Computed values

r²SCAN run on hexagonal gallium nitride, substitutional Sc on the Ga site complexed with substitutional Si on the Ga site, charge +1, C1 symmetry, local vibrational mode: the 7th highest of 7, in a phonon gap (remark: its lab check passed, but had no case like this) finished: isotope shift of the harmonic wavenumber (³⁰Si in place of ²⁸Si at the defect's Si) = -5.5 cm-1